Computed values

crystal, space group, system, method, remark, ionization potential [eV], experiment
tetragonal La1 Mo1 O4(001), "I41/a, #88", -, r2SCAN, -, 3.60, -
orthorhombic barium metaniobate (BaNb2O6), "Pbam, #55", (010) face, r2SCAN, -, 5.67, -
rhombohedral Ca1 Cd1 O2(10-14), "R-3m, #166", -, r2SCAN, -, 4.64, -
monoclinic Ag1 Ga1 Mg1 Se3(010), "Cm, #8", -, r²SCAN+rVV10, -, 5.86, -
triclinic Sb1 Se3 Te1(10-1), "P-1, #2", -, r²SCAN+rVV10, -, 4.91, -
tetragonal Cu2 Mg1 S4 Si1(001), "I-42m, #121", -, r2SCAN, -, 5.09, -
monoclinic Cd1 Cu2 S2 Si1 Te2(100), "C2, #5", -, r2SCAN, -, 4.89, -
monoclinic As1 Mg2 P3 Sn2(30-1), "C2, #5", -, r²SCAN+rVV10, -, 5.35, -
Sr3SiO5, I4/mcm, (101) surface, r2SCAN, -, 4.43, -
monoclinic P1 Se2(10-1), "P21, #4", -, r²SCAN+rVV10, -, 5.53, -
Ga2AlAs3, I-4m2, (116) surface, r2SCAN, -, 5.32, -
hexagonal cadmium selenide (CdSe), "P6222, #180", (10-12) face, r²SCAN+rVV10, -, 5.95, "CdSe (wurtzite, P63mc): ionisation energy = 6.5 eV"
orthorhombic lead aluminate (PbAl2O4), "Ama2, #40", (100) face, r2SCAN, -, 6.42, -
cubic cadmium polonide (CdPo), "F-43m, #216", (110) face, r2SCAN, -, 5.05, -
tetragonal Ag1 Cd1 In1 Se3(110), "I-42d, #122", -, r²SCAN+rVV10, -, 5.87, -
rhombohedral Bi2 Cs5(0001), "R-3m, #166", -, r2SCAN, -, 1.75, -
MgCd4Se5, I-4, (210) surface, r²SCAN+rVV10, -, 6.08, -
beta-beryllium hydroxide(101), -, -, r2SCAN, -, 6.73, -
Ho2MgTiO6, P21/c, (111) surface, r2SCAN, 4f levels left out, 6.65, -
chalcopyrite magnesium germanium arsenide(110), -, -, r2SCAN, -, 5.44, -
orthorhombic Bi1 Ca1 Li1(210), "Pnma, #62", -, r²SCAN+rVV10, -, 4.22, -
tetragonal As3 Ga1 In2(116), "I-4m2, #119", -, r2SCAN, -, 5.12, -
Zn(OH)Cl, P63mc, (10-10) surface, r²SCAN+rVV10, -, 6.94, -
CdGaSbS, Pmn21, (100) surface, r2SCAN, -, 5.31, -
Li2FeSiO4, Pmn21, (010) surface, r2SCAN, -, 2.90, -
rhombohedral Cl1 Ge1(0001), "R-3m, #166", -, r²SCAN+D4, -, 6.33, -
clinopyroxene NaCrGe2O6(110), -, -, r²SCAN+U, -, 6.14, -
monoclinic Al5 Sb3 Te3(010), "Cm, #8", -, r2SCAN, -, 5.34, -
BaY2ZnO5, Pnma, (011) surface, r2SCAN, -, 4.58, -
orthorhombic Bi2 Ca1 Se4(100), "Pnma, #62", -, r2SCAN, -, 5.24, -
monoclinic As3 Sb1 Si2 Zn2(001), "C2, #5", -, r²SCAN+rVV10, -, 4.85, -
rhombohedral B2 Cs2 O6 Zr1(0001), "R-3m, #166", -, r2SCAN, -, 3.11, -